{"compound": "C18H4CuF10N2O4", "space_group": "P-1, triclinic", "method": "r²SCAN+rVV10 shifted to the HSE06 gap", "principal refractive index at 589 nm (43° from a)": 1.54, "n(589 nm) at 41° from the b axis": 1.81, "n (λ = 589 nm, E at 33° to c)": 1.83}
{"compound": "MgIr2Ga2", "space_group": "P4/mbm", "method": "r2SCAN", "5d-projected local density of states at the Fermi level per eV per iridium atom": 0.29, "4s-projected local density of states at the Fermi level per eV per gallium atom": 0.015, "4p-projected local density of states at the Fermi level per eV per gallium atom": 0.15}
{"compound": "Bi2O3", "space_group": "P2_1/c, monoclinic", "method": "r²SCAN shifted to the HSE06 gap", "static index of refraction (electronic only)": 2.35, "high-frequency relative permittivity": 5.53, "RI at 589 nm": 2.46, "long-wavelength Δn": 0.082, "Δn at 589 nm": 0.101, "Abbe coefficient": 17, "measured": "Bi2O3 (monoclinic, P21/c): refractive index = 2.45 (at 589 nm, only one index listed)"}
{"compound": "Hf5Ge2Sb2", "space_group": "Cmce", "method": "r2SCAN", "bulk resistivity times mean free path along the axis where the product is largest [×10⁻¹⁶ Ω m²]": 51.1}